DFT results

| crystal | case | method | remark | ⁹¹Zr dipolar hyperfine term T (A∥ = a_iso + 2T) [MHz] |
|---|---|---|---|---|
| monoclinic zirconium oxide | F substituting for O neighboring Nb substituting for Zr, charge +1, spin 1/2, on the O site with 3 Zr at a mean 2.09 Å, about C1 symmetry, nucleus: Zr with 7 O at 2.05 to 2.26 Å, 3.4 Å from the atom with the most spin | hybrid DFT (HSE06) | hardly checked against measurements for such a metal; the isotropic part lacks core polarization | -0.62 |